Within PET-MAD-S 1.6 (machine-learned potential), Ta2NbMo3 [R-3m] is found to have a bulk modulus K of 181 GPa.
Ti5Co4Al [P4/mmm] (-3% (110) biaxial strain, out-of-plane dimension fixed) was studied in PBEsol (remark: doubtful), where its net magnetization equals 0.19 Bohr magnetons per atom.
Mg5Ag6In [Immm] was studied in PBEsol, where its bulk modulus K equals 76 GPa.
Within r2SCAN, SrRh2S6 [P-31m] is found to have a volume of 20.0 Å3/atom.
Ta3WS6 [R3] (under uniaxial strain of +0.8% in the [11-20] direction) was studied in r2SCAN, where its DOS within ~0.2 eV of E_F equals 0.527 states/eV per atom, its ΔE vs. the undeformed cell equals -0.538 meV per atom and its axial stress under uniaxial loading (tensile positive) equals -0.633 GPa.
Within r2SCAN, Ta2MnPd9 [I4/mmm] (I4/mmm-type order, 67% pairs of dissimilar atoms) (remark: not the ground state) is found to have a volume of 15.1 Å3/atom.
Hf3SSeTe4 [P3m1] ((0001) biaxial strain, ε = -0.8%) was studied in r2SCAN+D3(BJ), where its (0001) out-of-plane strain equals 0.433 %.
MgRhCo2C [P4/mmm] ((001) biaxial strain, ε = +1.5%) was studied in LDA (remark: doubtful: the smearing may have much effect on the result), where its DOS within ~0.2 eV of E_F equals 0.909 states/eV per atom, its spin polarisation of the electronic states near the Fermi level equals -25.28 %, its largest on-site spin moment equals 0.327 Bohr magnetons, its magnetocrystalline anisotropy K per atom (K > 0 for an easy axis) equals -0.010 meV per atom, its uniaxial magnetocrystalline anisotropy constant K_u (positive for easy axis) equals -0.138 MJ/m³ and its orbital moment m_orb of the most strongly magnetic element equals 0.004 Bohr magnetons.
Zr3CuN [Cmcm] was studied in PBEsol, where its volume equals 16.1 Å3/atom.
β-diarsenic tritelluride [R-3m] (+2.25% (0001) biaxial strain, out-of-plane dimension fixed) was studied in rev-vdW-DF2, where its ΔE vs. the undeformed cell equals 9.561 meV per atom and its average of the two in-plane principal stresses (tension taken as positive) equals 2.325 GPa.
Within PBEsol, CsMg4SbP2 [P4/mmm] is found to have a conduction-band effective mass of 0.33 m_e.
titanium orthosilicate [Pmmm] was studied in MACE-MPA-0+D3(BJ) (machine-learned potential), where its ΔE_f equals -2.98 eV/atom.